Computed values

| formula | space group | case | theory | remark | result |
|---|---|---|---|---|---|
| Hg₃PbSTe₃ | Pmm2, No. 25 | - | DFT (r2SCAN) | doubtful | electron band mass 0.27 m_0 |
| Zr₃Si₅C₈ | P3m1, No. 156 | - | DFT (r2SCAN) | - | density 4.213 g/cm³; mean nearest-neighbour (NN) spacing 1.939 Å; a 3.261 Å; lattice constant c 21.83 Å; mean Zr-site bond distance (CN = 4) 2.137 Å |
| Al₈Ti₃Hf | Cm, No. 8 | - | DFT (PBEsol) | - | calculated E_g 0.0 eV |
| Al₄ScLa | Pmma, No. 51 | - | SCAN | doubtful: it includes the strain energy of another functional's geometry | heat of formation -0.5 eV per atom |
| Ga₂NiCoCa | P4₂/mmc, No. 131 | - | HSE12 | - | calculated E_g 0.0 eV |
| Cd₆S₂SeTe₃ | P3m1, No. 156 | uniaxial strain ε = +1% along [0001] | hybrid DFT (HSE06) | - | mean transverse strain ε_trans -0.295 % |
| ReLaRb₂N₄ | I-4, No. 82 | fixed K₂LaReN₄ cell | optB86b-vdW | - | calculated E_g 2.0 eV |
| MoCs₂OBr₅ | I4mm, No. 107 | - | DFT (PBEsol) | - | electron band mass 1.32 m_0 |